Simulation summary

| Formula | Symmetry | System | Theory | Remark | Result | expt. |
|---|---|---|---|---|---|---|
| TiPtPdAu | I4̄m2, #119 | (1 0 0) facet, 5.9 Å thin film | DFT-HSE06 | doubtful: it includes the strain energy of another functional's geometry | surface energy 2.04 J/m2 | - |
| SnBiSbTe₄ | - | neutral Sn-on-Sb antisite (Sn(Sb)) in a sheet, 28 atoms per supercell | DFT-r2SCAN | doubtful | work function 5.04 eV | - |
| Ti₅NiGa₄ | P4/mmm, #123 | - | DFT-PBEsol | - | formation energy -0.50 eV/atom | - |
| ZrTiSe₃Te | P3m1, #156 | - | DFT-r2SCAN | doubtful | density of states within about 0.4 eV of the Fermi level 0.245 states/eV per atom | - |
| BaPt₂Sb₂ | C2/m, #12 | - | DFT-r2SCAN | - | density of states within about 0.2 eV of the Fermi level 0.542 states/eV per atom | - |
| La₂Sb | P4/nmm, #129 | (1 0 0) facet, 9.2 Å thin film | DFT-r2SCAN | - | work function 2.86 eV | - |
| In3AsSSe2 | Pmn21 | (100) surface, 6.2 Å film | HISS | doubtful: it includes the strain energy of another functional's geometry | surface energy 0.47 J/m2 | - |
| Mg₃Pd₁₂Al | P4/mmm, #123 | neutral Mg-on-Pd antisite (Mg(Pd)) (site 5 of 5), 32 atoms per supercell | mBEEF | - | density of states within about 0.4 eV of the Fermi level 0.691 states/eV per atom | - |
| In₂O₃ | C2/m, #12 | - | TM | doubtful: it includes the strain energy of another functional's geometry | formation energy -1.68 eV/atom | In2O3 (bixbyite, Ia-3): formation enthalpy = -926 kJ/mol |
| Sr₂CeO₄ | Pbam, #55 | (0 1 0) facet, 10.3 Å thin film | DFT-r2SCAN | - | ionization energy 4.40 eV | - |
| Ca₅Ir₃O₁₂ | P6̄2m, #189 | substitutional Li on the Ca site (Li(Ca)) (6-fold site), 1 in every 10 substituted | BLYP | - | density of states within about 0.4 eV of the Fermi level 0.597 states/eV per atom | - |
| Co₃Si₄ | C2/m, #12 | - | DFT-PBEsol | - | volume 12.2 Å³/atom | - |
| Zr₆MnIn₂ | P6̄2m, #189 | neutral Zr vacancy (V(Zr)) (14-fold site), relative to the pure elements, supercell of 27 atoms | DFT-r2SCAN | - | formation energy 3.00 eV | - |
| LaNi₆Cu₆ | C2/m, #12 | - | DFT-HSE06 | - | density of states within about 0.4 eV of the Fermi level 0.396 states/eV per atom | - |
| AgCu2 | I4/mmm | (110) surface, 9.6 Å film | rev-vdW-DF2 | - | work function 4.67 eV | - |
| Al5P3As2 | Cm | Sb substituting for P (site 2 of 3), 1 in 15 | GAM | - | calculated widest gap near the Fermi level 1.838 eV; calculated gap between filled and empty levels 1.838 eV | - |
| SrPbTi₆O₁₄ | Pm, #6 | - | DFT-HSE06 | - | median energy of the optical transitions 7.714 eV | - |
| In₂BiTe | Cmcm, #63 | - | OFR2 | - | density of states within about 0.2 eV of the Fermi level 0.311 states/eV per atom | - |
| GeSi7 | R3m | Al substituting for Si (site 12 of 14), 1 in 42 | DFT-r2SCAN | - | lattice constant a 3.876 Å; lattice constant c 75.82 Å; mean distance from the doped site to its 4 nearest neighbours 2.438 Å; change in volume per atom 0.528 % | - |
| TiCoGe₂ | P4/nmm, #129 | (1 0 0) facet, 5.5 Å thin film | DFT (LDA) | - | work function 4.53 eV | - |
| Sc₂NO | R3̄m, #166 | substitutional Zr on the Sc site (Zr(Sc)), 1 in every 26 substituted | optB88-vdW | doubtful: it includes the strain energy of another functional's geometry | substitution energy 0.93 eV | - |
| Au3Ag3Ga | P63/m | Cd substituting for Ga, 1 in 4 | DFT-PBEsol | - | density of states within about 0.4 eV of the Fermi level 0.277 states/eV per atom | - |
| YZr4Ru5 | P4/mmm | (110) surface, 6.9 Å film | r2SCAN+SOC | - | calculated band gap 0.00 eV | - |
| CsRbCa₂Bi₂ | P4mm, #99 | - | WC | - | calculated band gap 0.90 eV | - |
| As₃Se₄ | R3̄m, #166 | - | r2SCAN+D3(BJ) | - | density of states within about 0.2 eV of the Fermi level 0.426 states/eV per atom | - |
| Zr₅Ga₂Sb | Fmmm, #69 | neutral Zr-on-Ga antisite (Zr(Ga)), relative to the pure elements, supercell of 32 atoms | DFT-r2SCAN | - | formation energy 2.14 eV | - |
| RhPdCu₆ | P4/mmm, #123 | neutral Rh-on-Cu antisite (Rh(Cu)) (next to 8 Cu, 2 Pd and 2 Rh), 32 atoms per supercell | DFT-HSE06 | - | density of states within about 0.4 eV of the Fermi level 0.407 states/eV per atom | - |
| monoclinic fergusonite LuNbO₄ | - | - | DFT-PBEsol | - | hole mass (harmonic mean over directions) 1.740 m_e | - |
| Mg₂CuAl | - | (0001) thin film, ca. 13 Å thick, in the ordered crystal's own setting | vdW-DF3-opt2 | - | work function 3.07 eV | - |
| Hf₅ZrO₆ | P6̄, #174 | - | SCAN | doubtful: it includes the strain energy of another functional's geometry | formation energy -2.90 eV/atom | - |
| CsH | P6₃/mmc, #194 | neutral Cs vacancy (V(Cs)), in the cesium-rich limit, using a cell of 36 atoms | DFT-PBEsol | - | formation energy 2.55 eV | - |
| Mg₂La₃Au₃Sn | Amm2, #38 | - | DFT-r2SCAN | - | lattice constant a 4.360 Å; lattice constant b 13.26 Å; lattice constant c 7.889 Å | - |